crystal, functional, remark, result
amorphous W70Si20P10, r2SCAN meta-GGA, a learned potential made the glass, harmonic heat capacity at 100 K 0.106 J/g·K; harmonic heat capacity at 150 K 0.134 J/g·K; harmonic heat capacity at 200 K 0.150 J/g·K; harmonic heat capacity at 250 K 0.160 J/g·K; harmonic heat capacity at 300 K 0.165 J/g·K; harmonic heat capacity at 400 K 0.172 J/g·K
"TiO₂-Al₂O₃-HfO₂ glass (29.4 mol% HfO₂ and 22.7 mol% Al₂O₃, balance TiO₂)", r2SCAN+rVV10, a learned potential made the glass, harmonic heat capacity at 500 K 0.603 J/g·K; harmonic heat capacity at 600 K 0.629 J/g·K
Si₀.₆₂B₀.₂₈Al₀.₁OxNy glass (N/(N+O) = 0.62), r2SCAN+rVV10, a learned potential made the glass, harmonic heat capacity at 500 K 1.03 J/g·K; harmonic heat capacity at 600 K 1.11 J/g·K
Hf₀.₇₉La₀.₂₁OxNy glass (N/(N+O) = 0.07), r2SCAN+rVV10, a learned potential made the glass, harmonic heat capacity at 100 K 0.124 J/g·K; harmonic heat capacity at 150 K 0.179 J/g·K; harmonic heat capacity at 200 K 0.222 J/g·K; harmonic heat capacity at 250 K 0.253 J/g·K; harmonic heat capacity at 300 K 0.275 J/g·K; harmonic heat capacity at 400 K 0.304 J/g·K
Si₀.₉₄Ca₀.₀₆OxNy glass (N/(N+O) = 0.27), r2SCAN+rVV10, a learned potential made the glass; the cells have voids, harmonic heat capacity at 100 K 0.233 J/g·K; harmonic heat capacity at 150 K 0.383 J/g·K; harmonic heat capacity at 200 K 0.513 J/g·K; harmonic heat capacity at 250 K 0.624 J/g·K; harmonic heat capacity at 300 K 0.718 J/g·K; harmonic heat capacity at 400 K 0.861 J/g·K
SiO₂/Al₂O₃-doped In₂O₃ glass (11.3 mol% SiO₂ and 5.7 mol% Al₂O₃), r2SCAN+rVV10, a learned potential made the glass, harmonic heat capacity at 100 K 0.170 J/g·K; harmonic heat capacity at 150 K 0.246 J/g·K; harmonic heat capacity at 200 K 0.305 J/g·K; harmonic heat capacity at 250 K 0.347 J/g·K; harmonic heat capacity at 300 K 0.379 J/g·K; harmonic heat capacity at 400 K 0.418 J/g·K
Si₀.₆₄C₀.₂H₀.₀₈N₀.₀₈ glass (density 2.433 g/cm³), r2SCAN+rVV10, a learned potential made the glass, harmonic heat capacity at 100 K 0.233 J/g·K; harmonic heat capacity at 150 K 0.406 J/g·K; harmonic heat capacity at 200 K 0.551 J/g·K; harmonic heat capacity at 250 K 0.666 J/g·K; harmonic heat capacity at 300 K 0.756 J/g·K; harmonic heat capacity at 400 K 0.879 J/g·K
non-crystalline Fe₈₄B₁₀Ni₆, r2SCAN meta-GGA, a learned potential made the glass, harmonic heat capacity at 100 K 0.236 J/g·K; harmonic heat capacity at 150 K 0.330 J/g·K; harmonic heat capacity at 200 K 0.382 J/g·K; harmonic heat capacity at 250 K 0.412 J/g·K; harmonic heat capacity at 300 K 0.431 J/g·K; harmonic heat capacity at 400 K 0.453 J/g·K
Ti₀.₆₃Hf₀.₃₇O₂ glass, r2SCAN+rVV10, a learned potential made the glass, harmonic heat capacity at 100 K 0.162 J/g·K; harmonic heat capacity at 150 K 0.255 J/g·K; harmonic heat capacity at 200 K 0.330 J/g·K; harmonic heat capacity at 250 K 0.387 J/g·K; harmonic heat capacity at 300 K 0.429 J/g·K; harmonic heat capacity at 400 K 0.483 J/g·K
amorphous Ta57Hf29Al14 oxide, r2SCAN+rVV10, a learned potential made the glass, harmonic heat capacity at 100 K 0.127 J/g·K; harmonic heat capacity at 150 K 0.188 J/g·K; harmonic heat capacity at 200 K 0.236 J/g·K; harmonic heat capacity at 250 K 0.274 J/g·K; harmonic heat capacity at 300 K 0.302 J/g·K; harmonic heat capacity at 400 K 0.339 J/g·K
amorphous La95Zr5 oxide, r2SCAN+rVV10, a learned potential made the glass, harmonic heat capacity at 100 K 0.177 J/g·K; harmonic heat capacity at 150 K 0.246 J/g·K; harmonic heat capacity at 200 K 0.291 J/g·K; harmonic heat capacity at 250 K 0.319 J/g·K; harmonic heat capacity at 300 K 0.337 J/g·K; harmonic heat capacity at 400 K 0.358 J/g·K
Si₀.₆₃Al₀.₂₈B₀.₀₉OxNy glass (N/(N+O) = 0.37), r2SCAN+rVV10, a learned potential made the glass, harmonic heat capacity at 100 K 0.218 J/g·K; harmonic heat capacity at 150 K 0.377 J/g·K; harmonic heat capacity at 200 K 0.519 J/g·K; harmonic heat capacity at 250 K 0.640 J/g·K; harmonic heat capacity at 300 K 0.741 J/g·K; harmonic heat capacity at 400 K 0.893 J/g·K
Se₈₆Ge₁₄ glass, r2SCAN+rVV10, a learned potential made the glass, harmonic heat capacity at 500 K 0.313 J/g·K; harmonic heat capacity at 600 K 0.315 J/g·K
"HfO₂-SrO-ZrO₂ glass (30 mol% SrO and 19 mol% ZrO₂, balance HfO₂)", r2SCAN+rVV10, a learned potential made the glass, harmonic heat capacity at 500 K 0.377 J/g·K; harmonic heat capacity at 600 K 0.388 J/g·K
TiO₂/Bi₂O₃-doped ZrO₂ glass (5.2 mol% TiO₂ and 4.7 mol% Bi₂O₃), r2SCAN+rVV10, a learned potential made the glass, harmonic heat capacity at 500 K 0.506 J/g·K; harmonic heat capacity at 600 K 0.523 J/g·K
amorphous Y50Si29Zr21 oxide, r2SCAN+rVV10, a learned potential made the glass, harmonic heat capacity at 500 K 0.598 J/g·K; harmonic heat capacity at 600 K 0.622 J/g·K
amorphous B70H30 at 2.133 g/cm³, r2SCAN+rVV10, a learned potential made the glass; the glass is under strong stress; the alloy has partly unmixed, harmonic heat capacity at 500 K 1.96 J/g·K; harmonic heat capacity at 600 K 2.19 J/g·K
La₂O₃-doped ZrO₂ glass (13.6 mol% La₂O₃), r2SCAN+rVV10, a learned potential made the glass, harmonic heat capacity at 500 K 0.491 J/g·K; harmonic heat capacity at 600 K 0.505 J/g·K
Si₀.₉₄Ca₀.₀₆OxNy glass (N/(N+O) = 0.8), r2SCAN+rVV10, a learned potential made the glass, harmonic heat capacity at 500 K 0.946 J/g·K; harmonic heat capacity at 600 K 1.01 J/g·K
"Al₂O₃-SiO₂-HfO₂ glass (30.7 mol% Al₂O₃ and 26.1 mol% HfO₂, balance SiO₂)", r2SCAN+rVV10, a learned potential made the glass, harmonic heat capacity at 100 K 0.179 J/g·K; harmonic heat capacity at 150 K 0.289 J/g·K; harmonic heat capacity at 200 K 0.382 J/g·K; harmonic heat capacity at 250 K 0.459 J/g·K; harmonic heat capacity at 300 K 0.521 J/g·K; harmonic heat capacity at 400 K 0.609 J/g·K
Si₀.₄₈B₀.₁₇C₀.₂₄N₀.₁₁ glass (density 2.721 g/cm³), r2SCAN+rVV10, a learned potential made the glass, harmonic heat capacity at 500 K 1.02 J/g·K; harmonic heat capacity at 600 K 1.09 J/g·K
Te₅₈Ge₂₄As₁₀Sb₈ glass, r2SCAN+rVV10, a learned potential made the glass, harmonic heat capacity at 100 K 0.181 J/g·K; harmonic heat capacity at 150 K 0.204 J/g·K; harmonic heat capacity at 200 K 0.215 J/g·K; harmonic heat capacity at 250 K 0.220 J/g·K; harmonic heat capacity at 300 K 0.223 J/g·K; harmonic heat capacity at 400 K 0.226 J/g·K
amorphous Hf56Zr39Ti5 oxide, r2SCAN+rVV10, a learned potential made the glass, harmonic heat capacity at 100 K 0.135 J/g·K; harmonic heat capacity at 150 K 0.205 J/g·K; harmonic heat capacity at 200 K 0.261 J/g·K; harmonic heat capacity at 250 K 0.303 J/g·K; harmonic heat capacity at 300 K 0.333 J/g·K; harmonic heat capacity at 400 K 0.372 J/g·K
S₆₅Ge₂₁Te₁₄ glass, r2SCAN+rVV10, a learned potential made the glass, harmonic heat capacity at 500 K 0.443 J/g·K; harmonic heat capacity at 600 K 0.448 J/g·K